Simulation summary

TaNiSi [F-43m, cubic], +1% biaxial strain in the (001) plane | GGA-PBEsol | DOS near EF (about ±0.2 eV): 0.743 states/eV per atom | Fermi-surface average of vF: 3.799 10⁵ m/s | direction-averaged Drude plasma frequency: 4.685 eV | ωp (basal plane): 4.653 eV | bare c-axis plasma frequency ωp,c: 4.750 eV | product of resistivity and electron mean free path, averaged over directions: 9.248 10⁻¹⁶ Ω m²
GeSi3 [Cc, monoclinic] | r²SCAN | DOS near EF (about ±0.2 eV): 0.061 states/eV per atom
Ti3TaN [Pm-3m, cubic] | SG4 | DOS near EF (about ±0.2 eV): 0.564 states/eV per atom
SrCaCd2 [Amm2, orthorhombic] | DFT-LDA (remark: doubtful: it relaxed to a cell whose proportions differ from the given one's by over 8%) | DOS near EF (about ±0.2 eV): 0.852 states/eV per atom | Fermi-surface average of vF: 3.457 10⁵ m/s
Sc3NiCu2 [P4/mmm, tetragonal] | MS0 | DOS near EF (about ±0.2 eV): 0.665 states/eV per atom
CuZn2Ga [P4/mmm, tetragonal] | HISS | DOS near EF (about ±0.2 eV): 0.197 states/eV per atom
ZnSe [P6_3/mmc, hexagonal] | GGA-PBEsol | DOS near EF (about ±0.2 eV): 0.157 states/eV per atom | Fermi-surface average of vF: 3.542 10⁵ m/s
BaPb2MgO [P4/mmm, tetragonal] | WC | DOS near EF (about ±0.2 eV): 0.382 states/eV per atom | isotropic shear modulus μ (Hill approximation): 23.60 GPa | polycrystalline Young's modulus (Hill): 61.14 GPa | stiffness matrix element C11: 89.71 GPa | stiffness matrix element C12: 28.67 GPa | stiffness matrix element C13: 19.60 GPa
Zr2AuGa [Pmmm] | OFR2 | DOS near EF (about ±0.2 eV): 0.813 states/eV per atom | Fermi-surface average of vF: 3.894 10⁵ m/s
Ti3ReCo2 [P4/mmm, tetragonal] | GGA-PBEsol | DOS near EF (about ±0.2 eV): 0.726 states/eV per atom | isotropic shear modulus μ (Hill approximation): 76.92 GPa | polycrystalline Young's modulus (Hill): 205.4 GPa | stiffness matrix element C11: 333.0 GPa | stiffness matrix element C12: 172.2 GPa | stiffness matrix element C13: 125.6 GPa
ZrPd2Au [I4/mmm, tetragonal], at 5 GPa | OFR2 | DOS near EF (about ±0.2 eV): 0.319 states/eV per atom | Fermi-surface average of vF: 5.973 10⁵ m/s
HfNi4Au [F-43m, cubic] | r2SCAN+rVV10 | DOS near EF (about ±0.2 eV): 0.589 states/eV per atom
TiNbCoSi2 [I-4m2, tetragonal], at 5 GPa | r²SCAN | DOS near EF (about ±0.2 eV): 0.633 states/eV per atom | near-EF spin polarization: 22.25 % | largest on-site spin moment: 1.495 μB
ZrRuRhGa [F-43m, cubic] | WC | DOS near EF (about ±0.2 eV): 0.102 states/eV per atom
VZn7 [Fm-3m] | DFT-LDA | DOS near EF (about ±0.2 eV): 0.381 states/eV per atom
CoMn7 [Fm-3m, cubic], on the lattice of CoNi7 | TM | DOS near EF (about ±0.2 eV): 1.311 states/eV per atom | near-EF spin polarization: 28.56 % | largest on-site spin moment: 0.455 μB